First-principles data

Crystal, Case, Theory, Remark, Result
decomposition of surface-bound MoO2Cl2 to surface-bound MoO2Cl and Cl on Mo(110) with 14.3 coadsorbed Al atoms per nm², periodic surface cell of 1.12 square nanometres, rev-vdW-DF2, this method missed its lab check on clean surfaces' barriers; it may split as it lands, "intrinsic activation energy of the surface step, from the adsorbed reactant 0.23 eV"
amorphous In-Ga-Zn oxide (In:Ga:Zn = 2:3:1), O atom (of those within 4 Å) whose 1s level changes most at an O vacancy (charge +2), r²SCAN ΔSCF, "not checked against measurements; a learned potential made the glass; without the cell's charged background, about 0.2 eV higher per unit of positive charge; some sites include a lasting rearrangement of the glass", "O 1s core-level shift (CLS) averaged over the 4 sites with 1 In, 2 Ga and 1 Zn as bonded neighbours, referenced to the mean O binding energy in the defect-free film 0.39 eV"
Zn2SnO4 (P4122) with Hf on 6.25% of the Zn sites (1.5×10²¹ cm⁻³), "periodic array of neutral dopants, site beside 6 O, at the undoped r2SCAN lattice, site symmetry 2, no spin-orbit coupling", LAK on r²SCAN geometries, "the same calculation in HSE06 missed its lab check; another form is close in energy, and other methods may prefer it", "theoretical change in E_g on adding as many electrons to the undoped host in jellium -0.019 eV; blue shift of the absorption edge of the undoped host at the same electron concentration in jellium 1.898 eV; m*_opt (undoped host + jellium, same electron concentration) 0.570 mₑ; unscreened plasma energy ħω_p of the undoped host at the same electron density in jellium 2.73 eV"
bilayer of WSiGeN4 (N-Si-N-W-N-Ge-N from the bottom) on WSi2N4 sliding from AbBcBbA BcCaCcB to AbBcBbA CaAbAaC stacking, "stacking notation starts at the bottom, capitals mark anions, common in-plane lattice imposed on the layers", DFT (LDA), not checked against measurements, "lattice constant 2.908 Å; electrostatic potential step change (top − bottom, in vacuum) -308.3 mV; half the magnitude of the change in 2D out-of-plane polarization on switching 1.365 pC/m; sliding barrier (out of AbBcBbA BcCaCcB stacking) 10.85 meV per unit cell; sliding barrier per area (out of AbBcBbA BcCaCcB stacking) 1.482 meV/Å²; sliding barrier (out of AbBcBbA CaAbAaC stacking) 10.82 meV per unit cell"
amorphous In-Ga oxide (In:Ga = 1:5), "O atom (bonded to 1 In and 2 Ga; 3.68 Å from the defect) at an O vacancy holding two H (charge +2; as one H on metal and a hydroxyl; the missing O was bonded to 3 Ga; nearest metals Ga at 1.8 Å, Ga at 2.1 Å, Ga at 2.1 Å, Ga at 3.1 Å and Ga at 3.6 Å)", LAK on r²SCAN geometries, such values missed their lab check; a learned potential made the glass, ¹⁷O C_Q 5.03 MHz
β-PbF2(111) surface, "ligand transfer F* + AlCl(CH3)2 → Cl* + AlF(CH3)2, which hands Cl to a top Pb atom (originally bonded to 7 F), in-plane supercell area: 1.35 nm2", ωB97M-V//r²SCAN+rVV10, not checked against measurements; may include a rearrangement of the surface, "ΔE_reaction, most strongly bound state found to noninteracting products 1.81 eV"
"Mg/Ta co-substituted Pca2₁ ZrO2 (Mg on 6.25% of cation sites, Ta on 12.5% of cation sites)", "stress-free, single Zr26Ta4Mg2O64 special quasirandom structure, collective polarization reversal through the Pbcm intermediate with oxygen crossing the cation planes", DFT (LDA), the same calculation in r2SCAN+rVV10 missed its lab check; real films switch at far lower fields, "ideal coercive field from the steepest point of the switching energy profile, forward 14.7 MV/cm; homogeneous-switching coercive field from the path's steepest slope, backward 15.8 MV/cm"
reaction AlH(N(CH3)2)* → AlH* + N(CH3)2* on Al/Cu-terminated η2-CuAl(001) (axes b < c < a), -, optB88-vdW//rev-vdW-DF2, the same calculation in rev-vdW-DF2 missed its lab check, "intrinsic activation energy of the surface step, from the adsorbed reactant 1.02 eV"